Calculated properties

Task: estimate the HSE06 ΔSCF on r2SCAN+rVV10 geometries result for a C atom (bonded to 2 O and C) of intact adsorbed acetic acid on dried amorphous SiO2 substrate with exposed, strained silicon sites and 1.4 × 10¹⁴ free OH groups per cm² (adsorption density 0.69 nm⁻²) (remark: its lab check passed, but had no case like this; one small patch, and a learned potential made the glass; the surface is metastable, as it has a lower form; at best metastable, as a reacted form is lower; less sure, as electrons probably drifted into a level that the hole pulls down).
Answer: E_B(C 1s) (adsorbate-free surface E_vac = 0, calibrated to one experimental line) 296.67 eV